DFT results

| formula | symmetry | case | method | remark | result | measured |
|---|---|---|---|---|---|---|
| Ca2MgPt4Al3 | P-4m2 | Cd substituting for Mg, 1 in 4 | r2SCAN meta-GGA | - | cell parameter a 4.174 Å; c lattice constant 10.87 Å; average bond length at the dopant site (8 nearest neighbors) 2.818 Å; per-atom volume change ΔV/V0 0.373 % | - |
| In2Ga4PAs5 | #156 | substitutional Pb impurity at the In site (Pb_In) (next to 1 As and 3 P), 1 out of 8 | GGA-PBEsol | - | substitution energy 1.30 eV | - |
| Pd5Au | C2/m | (010) surface, 12.4 Å film | HSE06 hybrid DFT | doubtful: it includes the strain energy of another functional's geometry | E_surf 1.54 J/m² | - |
| fluorite-type NiSi2 | - | substitutional Pb impurity at the Ni site (Pb_Ni), 1 out of 16 | BEEF-vdW | - | density of states within about 0.4 eV of the Fermi energy 0.376 states/eV per atom | - |
| double perovskite Ca2AlNbO6 | - | (010)-oriented surface, slab thickness = 8.1 Å | HISS | - | ionisation energy 7.46 eV | - |
| Bi4Sb2Se4S2Te3 | #2 | - | rev-vdW-DF2 | - | atomic volume 29.7 Å^3/atom | - |
| Pd2Al | #62 | (001)-oriented surface, slab thickness = 15.6 Å | HSE06 hybrid DFT | - | density of states within about 0.2 eV of the Fermi energy 0.302 states/eV per atom | - |
| γ-Ti3O5 | C2/c | W substituting for Ti (site 1 of 2), 4.17% W | GGA-PBEsol | - | density of states within about 0.4 eV of the Fermi energy 0.632 states/eV per atom | - |
| Sc2FeRh5B2 | #127 | substitutional Ta impurity at the Sc site (Ta_Sc), 1 out of 8 | GGA-PBEsol | - | substitution energy 1.45 eV | - |
| Ti2C | #164 | (11-20)-oriented surface, slab thickness = 9.1 Å | HSE06 hybrid DFT | doubtful: it includes the strain energy of another functional's geometry | E_surf 2.83 J/m² | - |
| RbPS3 | Immm | Sn substituting for P, 1 in 8 | PBE0 | doubtful | total magnetization of the cell 1 μ_B | - |
| ScTi2N2 | #71 | - | DFT-LDA | - | density of states within about 0.2 eV of the Fermi energy 0.566 states/eV per atom | - |
| 1T-PtS2 | #164 | - | rev-vdW-DF2 | - | cell parameter a 3.579 Å | a = 3.543, c = 5.039 Å (Cd(OH)2 type, 293 K, X-ray powder diffraction) |
| Cs4HClBr2 | #10 | neutral Br vacancy (V_Br) (site 2 of 2), 32-site supercell | r2SCAN meta-GGA | - | total magnetization of the cell 1 μ_B; largest single-site spin moment (m_max) 0.018 μ_B | - |
| Ru2PtNiAl4 | #99 | substitutional In impurity at the Ru site (In_Ru) (14-fold site), 1 out of 8 | HSE06 hybrid DFT | - | substitution energy 2.12 eV | - |
| YScIr | Pnma | (001) surface, 17.1 Å film | r²SCAN+rVV10 | - | work function Φ 3.14 eV | - |
| W2RuSe4 | #2 | substitutional P impurity at the Se site (P_Se) (site 3 of 4), 1 out of 16 | r2SCAN meta-GGA | - | substitution energy 1.51 eV | - |
| B1 NdP | - | - | mTASK | - | net spin moment 1.50 Bohr magnetons per atom | - |
| ZrNbTe4 | #164 | neutral interstitial H atom (H_i), 24-site supercell | r²SCAN+D3(BJ) | - | maximum host-atom displacement 0.556 Å | - |
| Hf3MnIr2 | P4/mmm | neutral Ir-on-Mn antisite, 24-atom cell | GGA-PBEsol | - | density of states within about 0.4 eV of the Fermi energy 0.640 states/eV per atom | - |
| Hf5Te4 | I4/m | La substituting for Hf (12-fold site), 1 in 15 | vdW-DF-cx | - | density of states within about 0.4 eV of the Fermi energy 0.630 states/eV per atom | - |
| gupeiite (Fe3Si) | - | substitutional Mn impurity at the Fe site (Mn_Fe) (next to 4 Fe and 4 Si), doped with 16.7% manganese | r2SCAN meta-GGA | - | largest single-site spin moment (m_max) 3.000 μ_B | - |
| Y2BiTe | #166 | (11-20)-oriented surface, slab thickness = 10.9 Å | SG4 | - | work function Φ 3.16 eV | - |
| RuCuZn2 | #166 | - | r2SCAN meta-GGA | - | cell parameter a 2.689 Å; c lattice constant 25.13 Å; calculated density 9.352 g cm⁻³; mean NN distance 2.590 Å; shortest interatomic contact 2.572 Å | - |
| Ru4TaNb3C6 | #1 | - | r2SCAN meta-GGA | - | ΔHf -0.20 eV/atom | - |
| Ba3AlN3 | P63/m | neutral Al vacancy, 42-atom cell | r²SCAN+D4 | - | computed widest band gap in the vicinity of the Fermi level 0.387 eV; computed energy separation between the highest filled and lowest empty states 0.387 eV | - |
| ZrW2O8 | #31 | substitutional La impurity at the Zr site (La_Zr), 1 out of 4 | r2SCAN meta-GGA | - | total magnetization of the cell 1 μ_B; largest single-site spin moment (m_max) 0.228 μ_B | - |
| Y2CoAg | #123 | - | MACE-MPA-0 (machine-learned potential) | - | bulk modulus B0 69 GPa | - |
| ZrAg4 | - | (001) surface slab, ~14 Å thick ({110} of the parent cubic lattice), outermost Ag replaced by Au | HSE06 hybrid DFT | - | density of states within about 0.2 eV of the Fermi energy 0.388 states/eV per atom | - |
| YCoGa | #189 | - | HSE12s | - | computed energy gap 0.00 eV | - |
| AgIn2AsSe2 | #119 | - | GGA-PBEsol | - | C44 22.55 GPa; Voigt-Reuss-Hill Poisson ratio ν_VRH 0.356; aggregate compressional wave velocity VP 3.685 km s⁻¹; isotropic aggregate VS 1.744 km s⁻¹; Debye temperature from elastic constants 193.1 K | - |
| Li4OCl2 | I4/mmm | - | HSE06 hybrid DFT | - | calculated density 2.061 g cm⁻³; mean NN distance 2.075 Å; avg. distance from Cl to its 9 NNs 2.691 Å | - |